## YIr3Si2 (P6/mmm)
r2SCAN results
plasma frequency ω_p: 5.47 eV
Fermi-surface rms average of v_F: 8.02 ×10⁵ m/s
product of resistivity and mean free path: 14.5 ×10⁻¹⁶ Ω m²
smallest intraband plasma frequency: 3.43 eV
ħω_p (max): 8.14 eV
best-axis ρλ: 7.40 ×10⁻¹⁶ Ω m²

## C3O3Rb (C2/m, monoclinic)
HSE06 results
theoretical band gap E_g: 1.55 eV